We ran r2SCAN on a free-standing 0.75 nm diameter [111] nanowire of Nb (Im-3m) (7 atoms per repeat, 300 K, current along the wire) (remark: not checked against measurements; magnetic here, unlike the bulk, perhaps spuriously) and found that its ballistic conductance at -0.2 eV relative to the Fermi level is 8.38 G₀, its ballistic conductance at -0.1 eV relative to the Fermi level is 8.33 G₀, its ballistic conductance at +0.1 eV relative to the Fermi level is 6.76 G₀ and its ballistic conductance at +0.2 eV relative to the Fermi level is 9.00 G₀.
When a Hg dopant on a Ga site in ZnGaInO₄ (P2/m, #10) (Ga and Zn ordered in rows, charge 0, spin 1/2, about Cs symmetry, nucleus: Zn with 5 O at 1.98 to 2.18 Å, 2.07 Å from the atom with the most spin, mean of 2 alike) is calculated with DD-PBE0 on HSE06 geometries, the ⁶⁷Zn electric quadrupole coupling e²qQ/h is 15.6 MHz and the Voronoi atomic spin population ρ is -0.001 electrons.
We ran r2SCAN on polar orthorhombic Hf₀.₅Zr₀.₅O₂ (space group 29) with cation-site Sc at 6.25% and compensating O vacancies on 1.56% of the O sublattice (film orientation (001), biaxial strain -2%, alloy model: one Hf₁₅Zr₁₅Sc₂O₆₃ SQS, domain state: single, tensor axes: 1 = long axis, 3 = P direction from the fluorite reference) (remark: not checked against measurements) and found that its elastic stiffness C44 is 88 GPa, its elastic stiffness C55 is 93 GPa and its elastic stiffness C66 is 135 GPa.
We ran optB88-vdW//r²SCAN+rVV10 on the reaction Hthd → thd* + H* (by O-H scission, opening one of the surface's Si-O bonds; Hthd = 2,2,6,6-tetramethyl-3,5-heptanedione (enol)) on amorphous SiO₂ surface bearing 4.1 OH groups per nm² (cell footprint 1.45 nm²) (remark: not checked against measurements; one patch of a glass that a learned potential made; the slab has a lower form) and found that its energy of the adsorbed products relative to the separated reactants, with surface annealing is -0.78 eV.
We ran LAK on an N vacancy in a stack of amorphous SiO2 between TiN(001) electrodes with 1.7 more O per nm² (in the electrode's outer plane at interface 1, at a site bonded to 5 Ti, 8.6×10¹³ per cm²) (remark: one site in one model; not checked against measurements) and found that its formation energy at the Fermi energy of the electrode, using the N₂ molecule as the chemical potential reference is 3.04 eV.
We ran r2SCAN on a hydroxyl's O at interstitial H (charge -1; with two electrons trapped on metals) in amorphous GaZnO_x (Ga/Zn = 2/1) (remark: such values missed their lab check; a learned potential made the glass; most sites include a lasting rearrangement of the glass; most sites are probably less stable than at charge +1) and found that its absolute value of C_Q(¹⁷O), averaged over 6 sites is 5.05 MHz, its minimum magnitude of the ¹⁷O quadrupolar coupling constant C_Q over 6 sites is 2.80 MHz, its greatest magnitude of C_Q = e²qQ/h for ¹⁷O among 6 sites is 6.90 MHz and its 1σ spread in the magnitude of C_Q(¹⁷O) across 6 sites is 1.58 MHz.
We ran HSE06 on interstitial F in a non-crystalline In-Ga-Zn mixed oxide (In:Ga:Zn = 1:4:1 by moles of metal) (fluoride site in the -1 state, F–cation distances 1.94 Å (Ga) and 2.32 Å (In), EF at the CB edge, ref. ½F₂) (remark: a learned potential made the glass; not checked against measurements; one site in one model) and found that its formation energy of the defect in the -1 charge state is -3.29 eV.
When the reaction CH3C(CH)CH3* → CH3C(CH)CH2* + H* on Si-terminated hexagonal MoSi2(10-11) is calculated with harmonic transition-state theory on r²SCAN+rVV10//rev-vdW-DF2 (remark: the same calculation in rev-vdW-DF2 missed its lab check on barriers; the barrier may be too low, as DFT didn't follow the whole path), the log10 k_fwd (s⁻¹) at 200 °C is 2.1, the log10 k_fwd (s⁻¹) at 300 °C is 4.0, the log10 k_fwd (s⁻¹) at 400 °C is 5.4 and the log10 of the reverse rate constant in s⁻¹ at 300 °C, per site at unit coverages is -0.4.
We ran r2SCAN on C on Al's site next to C on O's site in α-Al2O3 (R-3c) (charge +3, atom: O with 1 C at 1.38 Å and 2 Al at 1.91 to 2.12 Å, 1.4 Å from the defect) and found that its QTAIM atomic charge of O in the ground state is -1.41 e and its O Bader charge variation ΔQ with respect to the perfect lattice is 0.26 e.
We ran PBEsol on HSE06 geometries on a Ga dopant on a Si site in β-Si₃N₄ (charge 0, spin 1/2, about Cs symmetry, nucleus: Si with 4 N at 1.72 to 1.74 Å, 4.22 Å from the atom with the most spin, mean of 2 alike) (remark: the isotropic part lacks core polarization) and found that its Fermi-contact hyperfine coupling a for silicon-29 is 1.74 MHz and its axial component b of the ²⁹Si hyperfine tensor (A∥ = a + 2b) is -0.11 MHz.
We ran HSE06 on the Mg interstitial in beta-Ga₂O₃ (remark: a further charge may be stable; a lower state may be missing; this method missed its lab check) and found that its maximum stable charge state is 2 e and its lowest thermodynamically stable charge state is 0.00 e.
We ran PBEsol on the band of the Hf-Cl stretch of Cl bonded to Hf (mixed with the skeletal bend at Hf bonded to three Cl and three O; skeletal bend at Hf bonded to Cl and six O; one mode per cell) at the reacting site after the step O-H* + HfCl4 → O-HfCl3* + HCl on OH-covered monoclinic HfO₂(1̄11) (2.3 terminal OH nm⁻², 2.3 bridging OH nm⁻²) (cell covering 1.3 square nanometres) (remark: such values missed their lab check in r2SCAN+rVV10; the product may have lower forms; less sure, as it couples to atoms that were held) and found that its harmonic normal-mode frequency is 350 cm⁻¹.
We ran optB88-vdW//r²SCAN+rVV10 on the reaction AlMe3 → AlMe2* + Me* (AlMe3 = trimethylaluminium) at a full inhibitor layer of butanethiol (bound by BuSH → C4H9S* + ½ H2; 5.7 per nm²), less one molecule per cell, on clean Ru(0001) surface (cell footprint 1.57 nm²) (remark: not checked against measurements) and found that its reaction energy from the separated reactants to the adsorbed products is -0.87 eV.
When layered hexagonal (held flat) AlN with Zn on 4.17% of the cation sites and Ti on 4.17% of the cation sites (stress-free, one quasi-random Al44Zn2Ti2N48 cell) is calculated with r²SCAN+rVV10 (remark: not checked against measurements), the lattice constant a is 3.302 Å and the lattice parameter c is 4.164 Å.
When the (210) facet of AlMo₃ (Pm3̄n, #223) (outer planes as cut: Mo/AlMo4/Mo/Al at depths of 0.0/0.6/1.1/1.7 Å) is calculated with RPBE//rev-vdW-DF2 (remark: not checked against measurements), the specific surface energy (at mid-range chemical potentials) is 2.8 J m-2.
When an isolated pair of neutral Y and Lu atoms (lowest electronic state found, relative to the separate atoms) is calculated with scalar-relativistic MP2 (remark: not checked against measurements; far from CCSD(T), as second order isn't enough), the interaction energy at a separation of 1.6 Å is 15.86 eV and the interaction energy at a separation of 1.8 Å is 6.307 eV.